Calculated properties

Q: What does r2SCAN give for orthorhombic Sr<sub>3</sub>In<sub>2</sub>As<sub>4</sub> (Pnnm, orthorhombic)?
A: The volume per atom is 29.0 A^3/atom.